DFT results

| formula | system | functional | remark | result |
|---|---|---|---|---|
| a free-standing (001) film of 6 cation layers cut from tetragonal (P42/nmc) HfO2 | indexed on a 3.6 × 3.6 × 5.2 Å cell, with 2 × (O replaced by NH) on each face per 25 Å² cell | LDA on r²SCAN+rVV10 geometries | not checked against measurements | E(parent bulk) − E(monoclinic P21/c bulk) 114.6 meV per cation |
| a free-standing (111) film of 5 cation layers cut from polar orthorhombic (Pca21) ZrO2 | polar axis c, 1×2 cell, with 3 × (F⁻ added on the positive face and O replaced by F on the negative face) per 92 Å² cell | one-shot HSE06 on r²SCAN+rVV10 orbitals and geometries | not checked against measurements | E(parent bulk) − E(monoclinic P21/c bulk) 62.4 meV per cation; ionization potential change ΔI compared with the bare slab (bulk valence band top to vacuum level, both faces averaged) -0.53 eV |
| free-standing (101) slab of polar orthorhombic (Pca21) Hf0.5Zr0.5O2 with 8 cation layers | alternating hafnium and zirconium planes, polar direction c, 1 by 2 cell of area 74 Å² in which the positive face gains 3 F⁻ and the negative face has 3 O replaced by F | PBEsol on r²SCAN+rVV10 geometries | not checked against measurements | E(parent bulk) − E(monoclinic P21/c bulk) 55.2 meV per cation; vacuum-level shift on going from the negatively to the positively polarised face 0.27 eV |